At the HSE06-D3(BJ)//r2SCAN+rVV10 level, the reaction O-H* + HfCp2Me2 → O-Hf(C5H5)Me2* + CpH (HfCp2Me2 = bis(cyclopentadienyl)dimethylhafnium) at a full inhibitor layer of (dimethylamino)trimethylsilane (bound by SiMe3(NMe2) + H* → SiC3H9* + C2H7N; 2.5 per nm²), less one molecule per cell, on amorphous HfO2 with 6.7 OH per nm² (1.19 nm² cell) (remark: not checked against measurements; one patch of a glass that a learned potential made) shows a reaction energy (from the separated reactants to the adsorbed products) of -1.34 eV and a reaction energy (from the separated reactants to the separated products) of -0.90 eV.

According to GGA-PBEsol, a missing S atom complexed with a Cl atom occupying a S lattice site in zinc-blende ZnS (in the lowest-energy configuration along its migration path) (remark: a rival form or path lies close; not checked against measurements) has a relaxation volume (charge +1, Fermi level at the valence band top) of -9.3 Å³ and a relaxation volume (charge +1, Fermi level at the conduction band bottom) of -0.6 Å³.

At the rev-vdW-DF2 level, Ru in place of one Si atom in the top plane of the Si-terminated tetragonal WSi2(112) surface (Ru relaxes off the site) shows a height of Ru above the clean surface's top atoms of -0.45 Å, a displacement of Ru from the lattice site of 1.00 Å, a distance from Ru to the nearest Si of 2.27 Å, a distance from Ru to the nearest W of 2.61 Å, a Bader charge of Ru of -1.03 e and a largest displacement of a host atom of 0.51 Å.

At the LAK on r2SCAN geometries level, an O atom (bonded to 3 In and 1 Ga; 3.22 Å from the defect) at an O vacancy (charge +2; the missing O was bonded to 3 In and 1 Ga; nearest metals Ga at 2.1 Å, In at 2.2 Å, In at 2.6 Å, In at 2.6 Å and Ga at 3.3 Å) in amorphous indium gallium oxide with an atomic In:Ga ratio of 2:1 (remark: such values missed their lab check; a learned potential made the glass) shows a quadrupole coupling C_Q of ¹⁷O of 3.12 MHz.

At the rev-vdW-DF2 level, surface-bound CH3I on silicon-terminated Mo3Si(110) shows a zero-point energy change on adsorption of 0.02 eV, a net Bader charge on the adsorbate of 0.05 e, a work function change on adsorption (one adsorbate per 1.35 nm²) of -0.53 eV and a highest harmonic wavenumber of the adsorbate of 3101 cm-1.

According to RPBE//r2SCAN+rVV10, the etch step Cl2(g) → 2 Cl (each on 1 Ti) (Cl2 breaking its Cl-Cl bond) on pristine TiN(100) surface (in-plane supercell area: 1.16 nm2) (remark: not checked against measurements) has a reaction energy (from the separated reactants to the product) of -4.28 eV.

At the PBE0-D3(BJ)/SMD//B3LYP-D4 level, the aqueous oxidation of the Ge-Te bond of GeH2(OH)-TeGeH3 (a cluster model of GeTe) by H2O2 (3 further explicit waters, etchant at 1 mol/L, multistep oxidation) (remark: this method missed its lab check; B3LYP-D4 and ωB97M-V disagree, so the saddle may be misplaced) shows a Gibbs energy barrier at 25 °C (largest rise from the reactants or any minimum reached first) of 92.8 kJ/mol and a log10 of the Eyring rate per bond in s⁻¹ (25 °C, 1 mol/L of etchant) of -3.5.

At the r²SCAN level, a Ga atom (bonded to 4 O; 3.93 Å from the defect) at an O vacancy holding one H (charge +1; as H on metal; the missing O was bonded to 1 In and 2 Zn; nearest metals Zn at 1.5 Å, Zn at 1.6 Å, In at 2.5 Å, Ga at 2.9 Å and Zn at 3.4 Å) in low-density a-InGaZnO4 model with ρ = 5.53 g·cm⁻³ (remark: not checked against measurements; a learned potential made the glass; without the cell's charged background, about 0.2 eV higher per unit of positive charge; with the core hole its sign may differ) shows an initial-state Ga 1s binding-energy shift (relative to its element's mean in the defect-free film) of -0.46 eV and an initial-state Ga 1s binding-energy shift (relative to the same atom without the defect) of -0.31 eV.

At the HSE06 on r2SCAN geometries level, an O atom (bonded to 1 In and 2 Zn; 3.36 Å from the defect) at an O vacancy holding one H (charge -1; as H on metal; the missing O was bonded to 2 In, 1 Ga and 1 Zn; nearest metals In at 2.0 Å, Zn at 2.0 Å, Ga at 2.5 Å, In at 2.6 Å and Zn at 3.1 Å) in amorphous phase of In-Ga-Zn-O with 1:3:6 cation stoichiometry (remark: such values missed their lab check; a learned potential made the glass; the structure isn't a minimum in HSE06; metals trap two of the electrons, and in HSE06 such forms are almost never as stable as charge +1; includes a lasting rearrangement of the glass) shows a quadrupole coupling C_Q of ¹⁷O of 5.02 MHz.

At the transition-state theory on rev-vdW-DF2//r2SCAN+rVV10 level, trimethylaluminium adsorbed on a-SiO2 slab with 4.1 surface OH per nm² (1.45 nm² periodic slab model) (remark: not checked against measurements; one patch of a glass that a learned potential made; the slab has a lower form) shows a Arrhenius activation energy of molecular desorption (250 °C) of 0.85 eV, a log10 of the rate constant of molecular desorption in s⁻¹ (150 °C) of 8.0, a log10 of the rate constant of molecular desorption in s⁻¹ (250 °C) of 10.0, a log10 of the rate constant of molecular desorption in s⁻¹ (350 °C) of 11.3 and a log10 of the rate constant of molecular desorption in s⁻¹ (450 °C) of 12.2.

According to rev-vdW-DF2, Rh(CO)2 on the (211) surface of rhodium (remark: this method missed its lab check) has a formation energy (against Rh(s), CH4(g), H2O(g) and H2(g)) of 1.72 eV.

At the ωB97M-V/C-PCM//B3LYP-D4 level, Ge-Si bond breaking by H3PO4(aq) in SiGe modeled as a Ge(SiH3)(OH)2-SiH3 cluster (1 M etchant, +3 explicit H2O, direct reaction, no adduct formed) (remark: this method missed its lab check; no saddle was found, so a constrained structure stands in for it) shows a Gibbs energy of the first transition state relative to the separated reactants (Ge-O forms, Ge-Si breaks and H transfer, 25 °C) of 163.8 kJ/mol.

At the HSE level, a Mg atom occupying a Zr lattice site in zirconium dioxide [P42/nmc] (each chemical potential set to the energy per atom of the pure element) (remark: a hybrid suits this metal reservoir poorly; not checked against measurements) shows a formation energy with Fermi level in mid gap of 4.45 eV, a most stable charge with Fermi level in mid gap of -2 e, a formation energy with Fermi level at valence band top (charge +2) of 4.76 eV, a formation energy with Fermi level at valence band top (charge 0) of 6.82 eV and a formation energy with Fermi level at valence band top (charge -2) of 10.19 eV.

According to r2SCAN+rVV10, a surface Si atom (bonded to 2 Si and 4 Ti, and to N of the adsorbate; level with the adsorbate-free surface's top heavy atom) beside intact adsorbed pyridine on clean (001) face of TiSi2 in the C54 structure (coverage = 0.64/nm2) (remark: the thin slab distorts; the surface is metastable, as it has a lower form) has a shortest bond length Si-Si of 2.51 Å, a longest bond length Si-Si of 2.56 Å, a shortest bond length Si-Ti of 2.56 Å, a longest bond length Si-Ti of 2.92 Å and a bond length Si-N (to the adsorbate) of 1.95 Å.

At the HSE level, wurtzite Al0.67Sc0.33N with Ge on 18.8% of the cation sites and compensating vacancies on 6.25% of the cation sites (stress-free, one quasi-random Al20Sc16Ge9N48 cell) (remark: the same calculation in r2SCAN+rVV10 missed its lab check) shows an optical permittivity perpendicular to c of 4.96 and an optical permittivity along c of 5.10.

According to rev-vdW-DF2, CHC adsorbed on the Si-terminated (10-11) surface of hexagonal MoSi2 has a shortest bond from adsorbate C to surface Si of 1.85 Å, a shortest bond from adsorbate C to surface Mo of 2.29 Å, a C-C bond length within the adsorbate of 1.41 Å and a C-H bond length within the adsorbate of 1.10 Å.